First-principles data

r²SCAN+U predicts that MgMnP2O7 [#2] has a Neel temperature of 3.5 K, a mean field temperature of 6.1 K, a Curie Weiss temperature of -8.5 K, a magnon bandwidth of 0.72 meV, a fastest magnon speed of 0.44 km/s and a slowest magnon speed of 0.09 km/s.

r2SCAN predicts that BaNd2PtO5 [#127] has a mean Bader basin volume (Ba) of 23.1 Å³, a mean Bader basin volume (Nd) of 15.6 Å³, a mean Bader basin volume (Pt) of 18.8 Å³ and a mean Bader basin volume (O) of 12.7 Å³.